First-principles data

When a single Hf adatom at a B step (with a triangular microfacet) of Ir(111) is calculated with transition-state theory on PBEsol with r2SCAN+rVV10's prefactor (remark: the same calculation in r2SCAN+rVV10 missed its lab check on barriers), the per-path rate constant for hopping along the foot of the step at 25 °C is 16 s⁻¹, the per-path rate constant for hopping along the foot of the step at 100 °C is 2500 s⁻¹, the per-path rate constant for hopping along the foot of the step at 250 °C is 810000 s⁻¹ and the per-path rate constant for hopping along the foot of the step at 400 °C is 2e+07 s⁻¹.